Task: estimate the HSE result for Ba2PuHfO6 [R-3].
Answer: calculated least direct gap 3.78 eV

Task: estimate the HSE result for SrZnNpO5 [C2/c].
Answer: calculated least direct gap 3.65 eV

Task: estimate the HSE result for Tl3ScPu2Te6 [C2/m].
Answer: calculated least direct gap 1.16 eV

Task: estimate the HSE result for CaZr2IrO8 [Cmmm].
Answer: calculated least direct gap 1.73 eV

Task: estimate the HSE result for NaCu2AcF8 [I422].
Answer: calculated least direct gap 5.58 eV and calculated band gap with spin-orbit coupling 5.48 eV

Task: estimate the HSE result for Ba3Sc2UO9 [P-3m1].
Answer: calculated least direct gap 3.52 eV, calculated band gap with spin-orbit coupling 3.39 eV and calculated least direct gap with spin-orbit coupling 3.39 eV

Task: estimate the HSE result for CaFe2O2(AsO4)2 [C2/m].
Answer: calculated least direct gap 2.11 eV

Task: estimate the HSE result for TlU(PO4)2 [P-3m1].
Answer: calculated least direct gap 3.87 eV

Task: estimate the r2SCAN+rVV10 result for CaAgScTe3 [Cmcm].
Answer: calculated least direct gap 0.79 eV and calculated band gap with spin-orbit coupling 0.40 eV

Q: What does HSE give for ScUO4 [P21/c]?
A: The calculated least direct gap is 3.60 eV.

Task: estimate the HSE result for Li2SnGeCl6 [R3].
Answer: calculated least direct gap 4.81 eV, calculated band gap with spin-orbit coupling 4.73 eV and calculated least direct gap with spin-orbit coupling 4.78 eV

Q: What does HSE give for C9H18N4O2 [P-1]?
A: The calculated least direct gap is 5.57 eV and the calculated band gap with spin-orbit coupling is 5.51 eV.

Q: What does HSE give for Li3Ru2O6 [C2/m]?
A: The calculated least direct gap is 1.53 eV.

Task: estimate the HSE result for Ce3MnAlS7 [P63].
Answer: calculated least direct gap 3.11 eV

Q: What does r2SCAN+rVV10 give for Cr2SeSCl2 [Pmm2]?
A: The calculated least direct gap is 0.87 eV.

Task: estimate the HSE result for Ag2BiAlSe4 [Pmn21].
Answer: calculated least direct gap 1.84 eV, calculated band gap with spin-orbit coupling 1.21 eV and calculated least direct gap with spin-orbit coupling 1.38 eV

Q: What does r²SCAN give for PbNb2O6 (lead niobate) [R3]?
A: The calculated least direct gap is 3.20 eV and the calculated band gap with spin-orbit coupling is 3.15 eV.

Task: estimate the HSE result for Mg2Cr3O8 [P-1].
Answer: calculated least direct gap 2.03 eV

Task: estimate the HSE result for RbK2Ag3P2 [R-3m].
Answer: calculated least direct gap 1.70 eV and calculated band gap with spin-orbit coupling 1.67 eV

Q: What does HSE give for C12H11ClN4O2Pd [C2/m]?
A: The calculated least direct gap is 2.38 eV and the calculated band gap with spin-orbit coupling is 2.37 eV.

Task: estimate the HSE result for Rb2HoPuTe4 [P2/m] (remark: 4f levels left out).
Answer: calculated least direct gap 1.97 eV

Q: What does HSE give for TlBr (thallium monobromide) [Cmcm]?
A: The calculated least direct gap is 2.69 eV, the calculated band gap with spin-orbit coupling is 2.44 eV and the calculated least direct gap with spin-orbit coupling is 2.48 eV.
As measured, TlBr (Pm-3m) has a smallest direct gap of 3.02 eV. As measured, TlBr (cubic, Pm-3m) has a band gap of 2.68 eV (298 K).

Q: What does HSE give for MgAl2Br8 [C2/c]?
A: The calculated least direct gap is 5.22 eV and the calculated band gap with spin-orbit coupling is 5.13 eV.

Task: estimate the r2SCAN+rVV10 result for C12H14BiBr5N2 [P21/c].
Answer: calculated least direct gap 1.68 eV and calculated band gap with spin-orbit coupling 1.51 eV